DFT results

tetragonal PtMn2Ge [P4/mmm] was studied in r2SCAN+SOC, where its net magnetic moment μ equals 1.97 μB/atom.

trigonal V2HfBaO8 [P-3m1] (biaxially strained by -1% in the (10-10) plane) was studied in HSE06, where its calculated direct band gap equals 4.576 eV.

Within PET-OMat-S+D3(BJ) (machine-learned potential), orthorhombic CH3Cl [Cmc2_1] (at 1.5 GPa) is found to have a volume of 10.4 Å³ per atom.

Sn7Si [R3m] (+1.5% biaxial strain in the (11-20) plane, other dimensions held) was studied in PET-OMAD-S (machine-learned potential), where its softest optical mode frequency at q = 0 (negative if unstable) equals 27.32 cm⁻¹.

Within optB88-vdW, tetragonal ordered Sn0.5Ge0.5 [P4/nmm] is found to have a volume of 25.4 Å³ per atom.

monoclinic SnSi2Ge2O9 [C2] was studied in r2SCAN, where its ω_max(Γ) of the simulation cell equals 1096 cm⁻¹ and its ΔH_mix relative to SnGe4O9 (C2) and SnSi4O9 (C2) equals -17.29 meV atom⁻¹.

Within PET-OMat-S (machine-learned potential), rhombohedral AuYTe2 [R-3m] is found to have a volume of 38.1 Å³ per atom.

Within LDA+U, monoclinic VHfSi2O7 [C2] is found to have an effective mass of electrons of 0.79 m₀.

orthorhombic rubidium bisulfide [Cmcm] (at 6 GPa) was studied in PBEsol, where its volume equals 18.6 Å³ per atom.

tetragonal IrRuBaGe2 [I-4m2] was studied in r2SCAN, where its ρ(300 K) equals 24.4 μΩ-cm.

Within r2SCAN, hexagonal ruthenium monoboride [P6_3/mmc] is found to have a mean density of states in a window of roughly ±0.2 eV centred on E_F of 0.237 states/eV per atom, an average Fermi velocity of 7.173 10⁵ m/s, a Drude plasma energy ħω_p averaged over directions of 5.711 eV, a Drude plasma frequency for light polarized in the basal plane of 6.698 eV, an ω_p ∥ c of 2.848 eV and an orientationally averaged ρλ figure of merit of 11.12 10⁻¹⁶ Ω m².

hexagonal ordered ZrCuGa0.5Al0.5 [P-6m2] (in the Zr2Pt2GaAl lattice) was studied in HISS, where its mean density of states in a window of roughly ±0.2 eV centred on E_F equals 0.576 states/eV per atom.